DFT results

With r²SCAN+rVV10, we obtain for a free-standing (011) film of 8 cation layers cut from monoclinic (P21/c) HfO2 (with 1 H2O taken up on each face per 37 Å² cell) (remark: this method missed its lab check) a surface formation energy (mean of both faces, relative to the crystal and free H2O at 0 K) of 0.9 J/m² and an average adsorption energy E_ads per H2O molecule, referenced to the clean slab (negative if favourable) of -2.460 eV.